Computed values

According to DFT (PBEsol), Sc₃Se (space group I-4) has a density of states within about 0.4 eV of the Fermi level of 1.190 states/eV per atom. At the r2SCAN meta-GGA level, Ca2MgRh2 (space group C2/m) shows a bulk modulus of 68 GPa. According to optB88-vdW, a neutral Ga vacancy (site 1 of 2) in GaAl₂As₃ (space group Pm) (24-atom cell) (remark: doubtful) has a calculated widest gap near the Fermi level of 0.945 eV. At the HSE06 hybrid DFT level, Ga7PAs6 (space group Cm) shows a calculated widest gap near the Fermi level of 1.560 eV and a calculated gap between filled and empty levels of 1.560 eV.